AlH(CH₃)₂* dissociation to Al(CH₃)₂* + H* on the (100) face of Al-terminated RuAl carrying 1.9 PF₃ per nm², surface cell area 1.07 nm² | RPBE//rev-vdW-DF2 (remark: it may split as it lands) | barrier height from the adsorbed reactant to the transition state 0.87 eV
Al(C₂H₅)Cl₂* dissociation to AlCl₂* + C₂H₅* on Ni₂Al₃(101̄1)-Al | optB88-vdW//rev-vdW-DF2 (remark: the same calculation in rev-vdW-DF2 missed its lab check) | barrier height from the adsorbed reactant to the transition state 0.91 eV | apparent activation barrier, referenced to the gas-phase reactant -1.60 eV
reaction Ru(CH2CHCHCH2)(PhEt)* → Ru(CH2CHCHCH)(PhEt)* + H* on Ru(0001) precovered with 10.1 H per nm², 1.59 nm² cell, PhEt: ethylbenzene | optB88-vdW//rev-vdW-DF2 (remark: the same calculation in rev-vdW-DF2 missed its lab check on clean surfaces' barriers; an adsorbate's ring lies on the surface, and has nearly left its metal; the search may have missed a lower arrangement of the layer) | barrier height from the adsorbed reactant to the transition state 0.74 eV
reaction CH3OH* → CH3* + OH* on Ir(211) precovered with 1.6 hfac per nm², 1.82 nm² cell, hfac: hexafluoroacetylacetonate | optB88-vdW//rev-vdW-DF2 (remark: the same calculation in rev-vdW-DF2 missed its lab check on clean surfaces' barriers) | barrier height from the adsorbed reactant to the transition state 1.65 eV | reverse barrier height, E_b,rev, from products at infinite separation on the surface 2.20 eV
reaction AlH(CH₃)₂* → AlH(CH₃)* + CH₃* on the Al/Ir termination of IrAl(110) precovered by PF₃ at 2.9 per nm², surface cell area 1.02 nm² | rev-vdW-DF2 (remark: this method missed its lab check on clean surfaces' barriers; a bond is so stretched that an adsorbate may be little more than its pieces; the layer rearranges into a higher form than its reference, and a lower one may exist) | barrier height from the adsorbed reactant to the transition state 0.42 eV | reverse barrier height, E_b,rev, from products at infinite separation on the surface 0.80 eV
the reaction SiI3OH* → SiI3* + OH* on Si-terminated hexagonal MoSi2(10-11) | optB88-vdW//rev-vdW-DF2 (remark: the same calculation in rev-vdW-DF2 missed its lab check; the surface itself rearranges) | barrier height from the adsorbed reactant to the transition state 0.79 eV | apparent activation barrier, referenced to the gas-phase reactant -0.14 eV
reaction Ta(NH3)Cp2* → Ta(NH2)Cp2* + H* on N-terminated ε-TaN(10-11) | r2SCAN+rVV10//rev-vdW-DF2 (remark: the same calculation in rev-vdW-DF2 missed its lab check) | barrier height from the adsorbed reactant to the transition state 0.81 eV
CHN(C)CHCHN(ads) → CHCHN(ads) + CHNC(ads) on mixed-terminated (Co/Si) CoSi₂(110) | optB88-vdW//rev-vdW-DF2 (remark: the same calculation in rev-vdW-DF2 missed its lab check; the surface itself rearranges; the barrier may be far too high, as the path may not begin at the reactant's lowest pose) | barrier height from the adsorbed reactant to the transition state 0.74 eV
reaction SiH3CH3* → CH3* + SiH3* on Ni/Si-terminated NiSi(111) precovered with 5.2 CH3 per nm², surface cell area 1.16 nm² | r2SCAN+rVV10//rev-vdW-DF2 (remark: the same calculation in rev-vdW-DF2 missed its lab check on clean surfaces' barriers; the barrier may be too high, as the path starts above the reactants' lowest state; the layer rearranges into a higher form than its reference, and a lower one may exist) | barrier height from the adsorbed reactant to the transition state 1.54 eV | reverse barrier height, E_b,rev, from products at infinite separation on the surface 1.40 eV | apparent activation barrier, referenced to the gas-phase reactant 1.27 eV
Rh(100) surface reaction cyclo[CH₂CH₂CH₂CHCHCH]* → 1,3-cyclohexadiene* + H*, chd: 1,3-cyclohexadiene | optB88-vdW//rev-vdW-DF2 (remark: the same calculation in rev-vdW-DF2 missed its lab check) | barrier height from the adsorbed reactant to the transition state 0.41 eV
the reaction Mo(acac)3* → Mo(acac)2* + acac* on Mo(110) precovered with 24.0 B per nm², 1.75 nm² cell, acac: acetylacetonate | optB88-vdW//rev-vdW-DF2 (remark: the same calculation in rev-vdW-DF2 missed its lab check on clean surfaces' barriers; the search may have missed a lower arrangement of the layer; DFT didn't follow the whole path) | barrier height from the adsorbed reactant to the transition state 0.54 eV | apparent activation barrier, referenced to the gas-phase reactant -1.77 eV
the reaction SiH3SiH2* → SiH3* + SiH2* on Si/Ti-terminated Ti5Si3(0001) | rev-vdW-DF2 (remark: this method missed its lab check; the program warned about an electronic state; an earlier saddle may be higher) | barrier height from the adsorbed reactant to the transition state 0.58 eV